DFT results

Within PBE0-D3(BJ)/SMD//B3LYP-D4, the aqueous cleavage of the Sn-O bond of Sn(OH)3-OGa(OH)2(H2O) (a cluster model of an oxide of In, Ga, Zn or Sn, such as IGZO or ITO) by HF2⁻ (3 added explicit waters, c(etchant) = 1 mol/L, via initial addition of the new group to the metal) (remark: this method missed its lab check; the metal has fewer neighbors than in many solids, so may react far more easily than its film; the metal may hold too few waters; ωB97M-V's barriers on metals are below measured ones; forms with a further bridge, which can be much lower, were left out) is found to have a Δ‡G at 25 °C (greatest increase from the reactants or any preceding local minimum) of 42.3 kJ/mol and a log10 of the Eyring rate constant per bond (s⁻¹) at 25 °C and 1 M etchant of 5.4. the aqueous cleavage of the Si-N bond of Si(NHSiH3)3-NH2 (a cluster model of silicon nitride) by H2SO4 (3 further explicit waters, etchant at 1 mol/L, its parts already together, an alternative to the lowest path found, associative path) was studied in PBE0-D3(BJ)/SMD//B3LYP-D4 (remark: this method missed its lab check; rough, as a constrained structure stands in for a saddle; ωB97M-V's Si-N barriers are far below those from measured etch rates), where its Δ‡G at 25 °C (greatest increase from the reactants or any preceding local minimum) equals 56.5 kJ/mol. Within ωB97M-V/C-PCM//B3LYP-D4, the aqueous cleavage of the Sn-O bond of Sn(OH)3-OZn(OH)(H2O)2 (a cluster model of an oxide of In, Ga, Zn or Sn, such as IGZO or ITO) by HCl (pathway via initial coordination of the entering group to the metal, an alternative to the lowest one located, 3 additional explicit waters, preassembled etchant at 1 mol/L) (remark: this method missed its lab check; the metal has fewer neighbors than in many solids, so may react far more easily than its film; the metal may hold too few waters; ωB97M-V's barriers on metals are below measured ones; forms with a further bridge, which can be much lower, were left out) is found to have a Δ‡G at 25 °C (greatest increase from the reactants or any preceding local minimum) of 70.2 kJ/mol. Within PBE0-D3(BJ)/SMD//B3LYP-D4, the aqueous cleavage of the Ta-O bond of TaO(OH)2-OTaO(OH)2 (a cluster model of Ta2O5) by HBr (3 further explicit waters, etchant at 1 mol/L, its parts already together, a path on which the metal first binds the new group) (remark: this method missed its lab check; the metal has fewer neighbors than in many solids, so may react far more easily than its film; the metal may hold too few waters; ωB97M-V's barriers on metals are below measured ones; forms with a further bridge, which can be much lower, were left out) is found to have a Gibbs free energy barrier at 25 °C (largest rise from the reactants or any preceding minimum, including off-path minima) of 56.2 kJ/mol and a log10(k$_{Eyring}$/s⁻¹) per bond at 25 °C with 1 mol/L pre-associated etchant of 2.9. the aqueous cleavage of the Si-Si bond of SiH(SiH3)(OH)-SiH3 (a cluster model of silicon) by H3PO4 (3 further explicit waters, etchant at 1 mol/L, an alternative to the lowest path found, direct path with no adduct) was studied in ωB97M-V/SMD//B3LYP-D4 (remark: this method missed its lab check), where its Δ‡G at 25 °C (greatest increase from the reactants or any preceding local minimum) equals 110.9 kJ/mol. Within ωB97M-V/SMD//B3LYP-D4, the aqueous cleavage of the Y-O bond of YCl2(H2O)-OY(OH)2(H2O) (a cluster model of Y2O3) by water (3 further explicit waters, in pure water, hydrolysis) (remark: this method missed its lab check; the metal has fewer neighbors than in many solids, so may react far more easily than its film; the metal may hold too few waters; ωB97M-V's barriers on metals are below measured ones; forms with a further bridge, which can be much lower, were left out) is found to have a Δ‡G at 25 °C (greatest increase from the reactants or any preceding local minimum) of 35.9 kJ/mol and a decadic logarithm of the Eyring–Polanyi rate per bond in s⁻¹ at 25 °C in neat water of 6.5. neutral aqueous hydrolysis of the Si–O linkage in a SiF$_{3}$-OSi(NH$_{2}$)$_{3}$ cluster representing silicon oxynitride (3 additional explicit water molecules, pure water, associative pathway, not the lowest one found) was studied in r2SCAN-D4/SMD//B3LYP-D4 (remark: this method missed its lab check), where its Δ‡G at 25 °C (greatest increase from the reactants or any preceding local minimum) equals 47.7 kJ/mol. the aqueous cleavage of the Ge-Si bond of GeHF2-SiH3 (a cluster model of SiGe) by water (3 further explicit waters, in pure water, associative path) was studied in ωB97M-V/C-PCM//B3LYP-D4 (remark: this method missed its lab check; ωB97M-V's barriers for Ge and SiGe are far above those from measured etch rates), where its Δ‡G at 25 °C (greatest increase from the reactants or any preceding local minimum) equals 177.3 kJ/mol and its decadic logarithm of the Eyring–Polanyi rate per bond in s⁻¹ at 25 °C in neat water equals -18.3. the aqueous cleavage of the Si-O bond of Si(CH3)(OH)2-OSiH3 (a cluster model of a low-k organosilicate) by HF with HCl (3 further explicit waters, etchant at 1 mol/L, its parts already together, an alternative to the lowest path found, associative path) was studied in LC-ωPBE-D3(BJ)/SMD//B3LYP-D4 (remark: this method missed its lab check), where its Δ‡G at 25 °C (greatest increase from the reactants or any preceding local minimum) equals 63.7 kJ/mol. Within PBE0-D3(BJ)/SMD//B3LYP-D4, the aqueous cleavage of the Si-N bond of Si(OPO(OH)2)(OH)2-NHSiH3 (a cluster model of nitride in phosphoric acid) by OH⁻ (microsolvated by 3 extra waters, 1 mol/L etchant, associative route) (remark: this method missed its lab check; ωB97M-V's Si-N barriers are far below those from measured etch rates) is found to have a Δ‡G at 25 °C (greatest increase from the reactants or any preceding local minimum) of 62.4 kJ/mol and a log10 of the Eyring rate constant per bond (s⁻¹) at 25 °C and 1 M etchant of 1.9. HF$_{2}$⁻ attack on a GeCl$_{2}$(OH)-OGeH$_{3}$ cluster representing GeO$_{2}$ with Ge–O bond rupture in aqueous medium (3 additional H2O treated explicitly, etchant at 1 mol dm⁻³, associative route as a second alternative to the lowest found) was studied in r2SCAN-D4/SMD//B3LYP-D4 (remark: this method missed its lab check), where its Δ‡G at 25 °C (greatest increase from the reactants or any preceding local minimum) equals 30.7 kJ/mol. Within r2SCAN-D4/SMD//B3LYP-D4, HF$_{2}$⁻ attack on a Si(CH$_{3}$)(NH$_{2}$)$_{2}$-NHSiH$_{3}$ cluster representing SiCN with Si–N bond rupture in aqueous medium (3 additional explicit waters, etchant concentration 1 mol/L, associative mechanism, alternative to the lowest-energy path located) (remark: this method missed its lab check; ωB97M-V's Si-N barriers are far below those from measured etch rates) is found to have a Δ‡G at 25 °C (greatest increase from the reactants or any preceding local minimum) of 70.3 kJ/mol. Ge-Ge bond cleavage in GeH(GeH$_{3}$)(OH)-GeH$_{3}$ (a cluster model of germanium) by HF$_{2}$⁻ in aqueous solution (3 additional explicit waters, etchant concentration 1 mol/L, associative mechanism, alternative to the lowest-energy path located) was studied in r2SCAN-D4/SMD//B3LYP-D4 (remark: this method missed its lab check; rough, as a constrained structure stands in for a saddle; ωB97M-V's barriers for Ge and SiGe are far above those from measured etch rates), where its Δ‡G at 25 °C (greatest increase from the reactants or any preceding local minimum) equals 118.4 kJ/mol. the oxidative attack of HO$_{2}$⁻ on the Si–Si bond of the SiH(SiH$_{3}$)$_{2}$–SiH$_{3}$ cluster model of Si in water (multistep oxidation in 1 M etchant with 3 extra explicit solvent waters) was studied in ωB97M-V/SMD//B3LYP-D4 (remark: this method missed its lab check), where its Δ‡G at 25 °C (greatest increase from the reactants or any preceding local minimum) equals 40.6 kJ/mol, its log10 of the Eyring rate constant per bond (s⁻¹) at 25 °C and 1 M etchant equals 5.7 and its decimal logarithm of the second-order Eyring rate coefficient per bond in dm³ mol⁻¹ s⁻¹ at 25 °C and infinite dilution equals 5.7. Within r2SCAN-D4/SMD//B3LYP-D4, the reaction of HCl(aq) with the low-k SiOCH model cluster Si(OSiH$_{3}$)$_{2}$(CH$_{3}$)-OSiH$_{3}$ that cleaves the Si–O bond (direct mechanism with no adduct intermediate, 3 additional explicit waters, preformed etchant complex at 1 mol/L) (remark: this method missed its lab check) is found to have a Δ‡G at 25 °C (greatest increase from the reactants or any preceding local minimum) of 101.2 kJ/mol and a log10(k$_{Eyring}$/s⁻¹) per bond at 25 °C with 1 mol/L pre-associated etchant of -4.9. Within DLPNO-CCSD(T)/CBS//B3LYP-D4 plus ωB97M-V/SMD solvation, the Si-C bond-breaking step in wet etching of low-k SiCOH (modeled by the SiF$_{3}$-CH$_{3}$ cluster) by aqueous OH⁻ (microsolvated by 2 extra waters, 1 mol/L etchant, associative route) (remark: this method missed its lab check) is found to have a Δ‡G at 25 °C (greatest increase from the reactants or any preceding local minimum) of 150.5 kJ/mol and a log10 of the Eyring rate constant per bond (s⁻¹) at 25 °C and 1 M etchant of -13.6. Within LC-ωPBE-D3(BJ)/SMD//B3LYP-D4, the aqueous cleavage of the Sn-O bond of Sn(CH3)(OH)2-OSn(OH)2CH3 (a cluster model of a tin-oxo resist) by Cl⁻ (3 added explicit waters, c(etchant) = 1 mol/L, via initial addition of the new group to the metal) (remark: this method missed its lab check; the metal has fewer neighbors than in many solids, so may react far more easily than its film; the metal may hold too few waters; ωB97M-V's barriers on metals are below measured ones; forms with a further bridge, which can be much lower, were left out) is found to have a Δ‡G at 25 °C (greatest increase from the reactants or any preceding local minimum) of 31.4 kJ/mol and a log10 of the Eyring rate constant per bond (s⁻¹) at 25 °C and 1 M etchant of 7.3. the aqueous cleavage of the Ge-H bond of Ge(GeH3)(OH)2-H (a cluster model of germanium) by F⁻ (3 further explicit waters, etchant at 1 mol/L, associative path) was studied in ωB97M-V/C-PCM//B3LYP-D4 (remark: this method missed its lab check; ωB97M-V's barriers for Ge and SiGe are far above those from measured etch rates), where its Δ‡G at 25 °C (greatest increase from the reactants or any preceding local minimum) equals 138.6 kJ/mol and its log10 of the Eyring rate constant per bond (s⁻¹) at 25 °C and 1 M etchant equals -11.5. H$_{2}$F$_{3}$⁻ attack on a Si(OSiH$_{3}$)$_{3}$-OH cluster representing SiO$_{2}$ with Si–O bond rupture in aqueous medium (microsolvated by 3 extra waters, 1 mol/L etchant, associative route) was studied in ωB97M-V/SMD//B3LYP-D4 (remark: this method missed its lab check), where its Δ‡G at 25 °C (greatest increase from the reactants or any preceding local minimum) equals 48.4 kJ/mol, its log10 of the Eyring rate constant per bond (s⁻¹) at 25 °C and 1 M etchant equals 4.3 and its decimal logarithm of the second-order Eyring rate coefficient per bond in dm³ mol⁻¹ s⁻¹ at 25 °C and infinite dilution equals 4.3. Within r2SCAN-D4/SMD//B3LYP-D4, the Si-N bond-breaking reaction in wet etching of silicon nitride by aqueous F⁻ (cluster model SiF$_{3}$-NH$_{2}$) (microsolvated by 3 extra waters, 1 mol/L etchant, associative route) (remark: this method missed its lab check; rough, as its top isn't a saddle; ωB97M-V's Si-N barriers are far below those from measured etch rates) is found to have a Δ‡G at 25 °C (greatest increase from the reactants or any preceding local minimum) of 38.2 kJ/mol and a log10 of the Eyring rate constant per bond (s⁻¹) at 25 °C and 1 M etchant of 6.1. Within r2SCAN-D4/SMD//B3LYP-D4, the aqueous cleavage of the Sn-O bond of Sn(OH)3-OGa(OH)2(H2O) (a cluster model of an oxide of In, Ga, Zn or Sn, such as IGZO or ITO) by HCl (pathway via initial coordination of the entering group to the metal, an alternative to the lowest one located, 3 additional explicit waters, preassembled etchant at 1 mol/L) (remark: this method missed its lab check; the metal has fewer neighbors than in many solids, so may react far more easily than its film; the metal may hold too few waters; ωB97M-V's barriers on metals are below measured ones; forms with a further bridge, which can be much lower, were left out) is found to have a Δ‡G at 25 °C (greatest increase from the reactants or any preceding local minimum) of 47.4 kJ/mol. Within PBE0-D3(BJ)/SMD//B3LYP-D4, the aqueous cleavage of the Ge-Si bond of Ge(SiH3)2(OH)-SiH3 (a cluster model of SiGe) by F⁻ (3 further explicit waters, etchant at 1 mol/L, associative path) (remark: this method missed its lab check; ωB97M-V's barriers for Ge and SiGe are far above those from measured etch rates) is found to have a Δ‡G at 25 °C (greatest increase from the reactants or any preceding local minimum) of 145.3 kJ/mol and a log10 of the Eyring rate constant per bond (s⁻¹) at 25 °C and 1 M etchant of -12.7. Within PBE0-D3(BJ)/SMD//B3LYP-D4, HCl-induced splitting of Ge(OH)$_{3}$-OGeH$_{3}$ (GeO$_{2}$ model cluster) at its Ge–O bond under aqueous conditions (associative route in 1 M pre-associated etchant with 3 extra explicit solvent waters) (remark: this method missed its lab check) is found to have a Δ‡G at 25 °C (greatest increase from the reactants or any preceding local minimum) of 31.2 kJ/mol and a log10(k$_{Eyring}$/s⁻¹) per bond at 25 °C with 1 mol/L pre-associated etchant of 7.3. Within r2SCAN-D4/SMD//B3LYP-D4, H$_{3}$O⁺-mediated Ga–Sb bond hydrolysis in Ga(OH)$_{2}$(H$_{2}$O)–SbH$_{2}$ (GaSb cluster model) in aqueous solution (3 extra explicit H2O, [etchant] = 1 M, hydrolysis pathway) (remark: this method missed its lab check; the metal has fewer neighbors than in many solids, so may react far more easily than its film; the metal may hold too few waters; ωB97M-V's barriers on metals are below measured ones) is found to have a Δ‡G at 25 °C (greatest increase from the reactants or any preceding local minimum) of 88.1 kJ/mol and a log10 of the Eyring rate constant per bond (s⁻¹) at 25 °C and 1 M etchant of -2.6. Within PBE0-D3(BJ)/SMD//B3LYP-D4, the H$_{2}$O$_{2}$-induced oxidation in water of the Ge–Si linkage in a GeF$_{3}$–SiH$_{3}$ cluster representing SiGe (3 additional explicit water molecules, 1 M etchant, stepwise oxidation, alternative to the lowest pathway found) (remark: this method missed its lab check; rough, as a constrained structure stands in for a saddle; ωB97M-V's barriers for Ge and SiGe are far above those from measured etch rates) is found to have a Δ‡G at 25 °C (greatest increase from the reactants or any preceding local minimum) of 62.7 kJ/mol. the aqueous cleavage of the P-O bond of PO(OH)2-OPO(OH)2 (a cluster model of phosphosilicate glass) by water (helped by H3PO4) (3 further explicit waters, etchant at 1 mol/L, direct path with no adduct) was studied in r2SCAN-D4/SMD//B3LYP-D4 (remark: this method missed its lab check), where its Δ‡G at 25 °C (greatest increase from the reactants or any preceding local minimum) equals 111.3 kJ/mol and its log10 of the Eyring rate constant per bond (s⁻¹) at 25 °C and 1 M etchant equals -6.7. Within ωB97M-V/C-PCM//B3LYP-D4, the Si(OH)$_{3}$-N(SiH$_{3}$)$_{2}$ + H2O reaction in aqueous solution (Si–N cleavage, silicon nitride cluster model) (pure water, 3 explicit water molecules added, via the associative pathway) (remark: this method missed its lab check; ωB97M-V's Si-N barriers are far below those from measured etch rates) is found to have a Δ‡G at 25 °C (greatest increase from the reactants or any preceding local minimum) of 107.3 kJ/mol and a decadic logarithm of the Eyring–Polanyi rate per bond in s⁻¹ at 25 °C in neat water of -6.0. the aqueous cleavage of the Ga-O bond of Ga(OH)2(H2O)-OSn(OH)3 (a cluster model of an oxide of In, Ga, Zn or Sn, such as IGZO or ITO) by HF2⁻ (3 added explicit waters, c(etchant) = 1 mol/L, via initial addition of the new group to the metal) was studied in PBE0-D3(BJ)/SMD//B3LYP-D4 (remark: this method missed its lab check; the metal has fewer neighbors than in many solids, so may react far more easily than its film; the metal may hold too few waters; ωB97M-V's barriers on metals are below measured ones; forms with a further bridge, which can be much lower, were left out), where its Δ‡G at 25 °C (greatest increase from the reactants or any preceding local minimum) equals 16.6 kJ/mol and its log10 of the Eyring rate constant per bond (s⁻¹) at 25 °C and 1 M etchant equals 9.9. the Si-N bond-breaking reaction in wet etching of silicon nitride by aqueous HF plus H$_{3}$O⁺ (cluster model Si(OH)F$_{2}$-NHSiH$_{3}$) (3 more waters included explicitly, 1 mol dm⁻³ etchant with its components already associated, proceeds associatively, not by the lowest path found) was studied in ωB97M-V/C-PCM//B3LYP-D4 (remark: this method missed its lab check; rough, as a constrained structure stands in for a saddle; ωB97M-V's Si-N barriers are far below those from measured etch rates), where its Δ‡G at 25 °C (greatest increase from the reactants or any preceding local minimum) equals 62.9 kJ/mol. the aqueous cleavage of the Ge-O bond of Ge(OH)3-OGe(OH)3 (a cluster model of GeO2) by two HF (3 further explicit waters, etchant at 1 mol/L, its parts already together, an alternative to the lowest path found, associative path) was studied in ωB97M-V/C-PCM//B3LYP-D4 (remark: this method missed its lab check), where its Δ‡G at 25 °C (greatest increase from the reactants or any preceding local minimum) equals 54.5 kJ/mol. Within ωB97M-V/C-PCM//B3LYP-D4, the aqueous cleavage of the Si-O bond of Si(OSiH3)(OH)2-OSiH3 (a cluster model of SiO2) by H2O2 (keeping its O-O bond) (3 further explicit waters, etchant at 1 mol/L, associative path) (remark: this method missed its lab check) is found to have a Δ‡G at 25 °C (greatest increase from the reactants or any preceding local minimum) of 84.8 kJ/mol and a log10 of the Eyring rate constant per bond (s⁻¹) at 25 °C and 1 M etchant of -2.1. Within PBE0-D3(BJ)/SMD//B3LYP-D4, the wet-etch step in which aqueous H$_{3}$PO$_{4}$ breaks the Si-N bond of SiH$_{2}$(NH$_{2}$)-NHSiH$_{3}$ (a cluster representing high-hydrogen-content nitride or polysilazane) (microsolvated by 3 extra waters, 1 mol/L etchant, associative route) (remark: this method missed its lab check; probably overstates the barrier, as another protonated group would leave first; ωB97M-V's Si-N barriers are far below those from measured etch rates) is found to have a Δ‡G at 25 °C (greatest increase from the reactants or any preceding local minimum) of 32.6 kJ/mol and a log10 of the Eyring rate constant per bond (s⁻¹) at 25 °C and 1 M etchant of 7.1.